Calculated properties

[MS-B86bl] YbIn3, (111)-oriented slab, thickness ≈ 8 Å, Pb substituted for the outermost In (remark: doubtful): near-Fermi-level density of states (DOS, window half-width ≈ 0.2 eV) = 0.167 states/eV per atom